Computed values

When Cs2 H4 Mg1 (space group I4/mmm) is calculated with DD-RSH-CAM, the calculated VBM–CBM gap is 5.16 eV.
When Ni3N (space group P6322) is calculated with AM05, the density of electronic states g(E) within roughly 0.2 eV on either side of the Fermi level is 0.612 states/eV per atom.
When Cd2 Si1 Te4 (space group I-42m) is calculated with GAM, the stiffness matrix element C13 is 17.85 GPa, the stiffness matrix element C33 is 30.76 GPa, the stiffness matrix element C44 is 15.94 GPa, the ν_VRH is 0.277, the aggregate compressional wave velocity VP is 2.737 km s⁻¹ and the transverse sound velocity vt of the polycrystalline aggregate is 1.521 km s⁻¹.
We ran r2SCAN on O1 S1 Zn2 (space group I-42d) (ε_biax = -3.6% in the (100) plane) and found that its length of lattice vector c is 9.565 Å, its calculated density is 4.992 g cm⁻³, its average nearest-neighbor distance is 2.063 Å, its shortest S nearest-neighbour distance is 2.297 Å, its maximum distance from S to its first-shell neighbors is 2.308 Å and its (100) out-of-plane strain is 4.818 %.
We ran SOGGA11 on Pd2 Ti1 (space group I4/mmm) (-3% strain applied along the [001] axis) and found that its atomic volume is 15.6 Å3/atom.
We ran HSE06 on Cs1 F6 K1 Ti1 (space group P312) (in the CsKZrF₆ lattice) and found that its calculated minimum direct band gap is 7.201 eV.
When Al3N2P (space group I-4m2) is calculated with LDA, the lowest Γ-point phonon frequency excluding acoustic modes (imaginary reported as negative) is 178.2 cm-1.
Measurements on Bi (R-3m) find a smallest direct gap of 0.01 eV (semimetal, gap at L point, approximate). We ran r2SCAN+rVV10 on rhombohedral Bi (space group R-3m) and found that its calculated VBM–CBM gap is 0.00 eV.
We ran r2SCAN on Ag2 Ce1 Ga1 (space group Fm-3m) and found that its B0 is 74 GPa.
We ran r2SCAN on δ′-NbN (-0.75% strain applied along the [1-100] axis) (remark: without LO-TO splitting) and found that its ω_max(Γ) is 667 cm-1.
When KSr3Zn2 (space group P4mm) is calculated with LDA, the atomic volume is 34.9 Å3/atom.
We ran PBEsol on ordered AgIn₀.₅Al₀.₅Se₀.₅S₁.₅ (space group P1) and found that its B0 is 65 GPa.
We ran SevenNet-l3i5 (machine-learned potential) on Hf3 P4 V1 (space group P3m1) (in the Hf₃TiP₄ lattice) (remark: without LO-TO splitting) and found that its ω_max(Γ) is 343 cm-1.
When Al3 Nb2 Pd6 Ta1 (space group Cmmm) is calculated with PET-OMAD-S (machine-learned potential), the B0 is 181 GPa.
When RbK2InCl4 (space group P2/m) (+1.5% biaxial strain in the (001) plane, other dimensions held) is calculated with HISS, the calculated VBM–CBM gap is 4.63 eV.
When Ru2 Sc3 Tl1 (space group P4/mmm) is calculated with SG4, the atomic volume is 18.1 Å3/atom.
Experiment gives Ag1 Al1 S2 (chalcopyrite, I-42d) a band gap of 3.13 eV. We ran HSE06 on Ag1 Al1 S2 (space group C2/c) (remark: doubtful: it relaxed to a cell whose proportions differ from the given one's by over 8%) and found that its calculated VBM–CBM gap is 2.89 eV.
We ran PBEsol on Co3 Ir1 Sc2 (space group R-3m) and found that its calculated density is 9.290 g cm⁻³, its average nearest-neighbor distance is 2.558 Å, its lattice parameter a is 4.810 Å, its length of lattice vector c is 12.28 Å and its average nearest-neighbor distance at the 6-coordinate Co site is 2.428 Å.
When Y4Si2N (space group I4/mmm) is calculated with HSE06, the calculated VBM–CBM gap is 0.00 eV.
We ran PBEsol on As1 Mg1 P1 Sn1 (space group I2₁2₁2₁) and found that its enthalpy of formation is -0.28 eV per atom.
We ran rev-vdW-DF2 on ordered In₀.₅Ga₀.₅Te (space group Cm) and found that its calculated density is 6.060 g cm⁻³, its average nearest-neighbor distance is 2.719 Å, its lattice parameter a is 11.75 Å, its b is 4.323 Å, its length of lattice vector c is 5.000 Å and its conventional unit-cell parameter β is 108.4 deg.
We ran optB88-vdW on Ba4 Pd1 Pt1 (space group C2/m) and found that its density of electronic states g(E) within roughly 0.2 eV on either side of the Fermi level is 0.465 states/eV per atom.
We ran LDA on Ba1 Ni1 Se3 (space group P6₃/mmc) and found that its density of electronic states g(E) within roughly 0.2 eV on either side of the Fermi level is 0.637 states/eV per atom.
When Ca1 I4 Tl2 (space group C2/m) (under 2 GPa pressure) is calculated with PBEsol, the ε(0) is 14.4.